formula	space group	theory	atomic volume [Å³/atom]
Bi₂AuO₂I₃	P4/nmm, #129	r2SCAN+rVV10	25.7
pyrite-type MgSe2	Pa-3	HSEsol	21.9